{"compound": "(110) SnTiS4 surface", "space_group": "Imma", "system": "film 10.0 angstroms in thickness", "method": "r²SCAN", "ionisation energy [eV]": 6.46}
{"compound": "CuAu-type PtNi", "method": "MEAM (force field)", "bulk modulus B0 [GPa]": 232}
{"compound": "Si5C3", "space_group": "P-43m", "system": "substitutional In impurity at the Si site (next to 4 Si), site fraction 1/20", "method": "PBEsol", "remark": "doubtful: the moment doesn't fit the electron count, so bands are partly filled on this k-mesh", "net spin magnetisation per cell [μB]": 0.852, "largest atomic spin magnetic moment [μB]": 0.072}
{"compound": "MoW2S4Se2", "space_group": "Cm", "method": "MACE-MPA-0+D3(BJ) (machine-learned potential)", "remark": "without LO-TO splitting", "highest phonon wavenumber at q = 0 (without LO–TO splitting) [cm⁻¹]": 431}
{"compound": "Sn5Si4Ge", "space_group": "R3m", "method": "PET-OMat-S (machine-learned potential)", "bulk modulus B0 [GPa]": 47}
{"compound": "rhombohedral bismuth triiodide", "system": "2D sheet, 1 monolayer", "method": "PBE+D3(BJ)", "harmonic average of the effective mass of holes over crystal directions [m_0]": 1.602}
{"compound": "AgO4I", "space_group": "I41/a", "system": "(001) surface, 8.8 Å film", "method": "r²SCAN", "conduction band minimum below the vacuum level [eV]": 6.57}
{"compound": "Ta3Hf4TiSi8", "space_group": "Pmm2", "method": "PET-OMat-S (machine-learned potential)", "ΔHf [eV per atom]": -0.37}